1. Br substituting for one Si atom in the top layer of the Co/Si-terminated CoSi(100) surface, Br shifts off the site during geometry optimization: RPBE on rescaled rev-vdW-DF2 geometries (remark: the same calculation in rev-vdW-DF2 missed its lab check on pure metals) segregation energy (from the like site 4.4 Å deep, negative if this site is favored) -5.19 eV